Computed values

Q: What does r²SCAN give for an added Sc atom in organosilicate glass (SiCOH), methyl-to-silicon ratio 2:3 (q = 0, average of the lowest-energy sites of the cells) (remark: the glass is a bond-switching model)?
A: The Bader charge of Sc is 1.72 e and the net spin moment is 1 μB.

Task: estimate the DD-PBE0 on HSE06 geometries result for substitutional Al on the Si site paired with substitutional Sc on the Si site in 4H-SiC (4H polytype, charge -1, spin 1/2, on the hexagonal site of Si and the quasi-cubic site of Si, about Cs symmetry, nucleus: Sc with 4 C at 2.09 to 2.17 Å, part of the defect, 2.14 Å from the atom with the most spin).
Answer: net spin on the atom (in its Voronoi cell) 0.102 electrons

Task: estimate the ωB97X-D3(BJ) result for the product complex of the gas-phase ligand exchange SiCl2(CH3)2 + Al(CH3)3 → SiCl(CH3)3 + Al(CH3)2Cl (singlet).
Answer: Al-Cl distance (bond that the reaction forms) 2.15 Å and Al-Cl Mayer bond order (bond that the reaction forms) 1.00

Q: What does r2SCAN on HSE06 geometries give for substitutional Ca on the Al site paired with substitutional Hf on the Al site in AlN (charge +1, spin 1/2, about C1 symmetry, nucleus: N with 3 Al at 1.90 to 1.94 Å and 1 Ca at 2.19 Å, with the most spin)?
A: The quadrupole coupling eQVzz/h of ¹⁴N is 4.42 MHz and the net spin on the atom (in its Voronoi cell) is 0.682 electrons.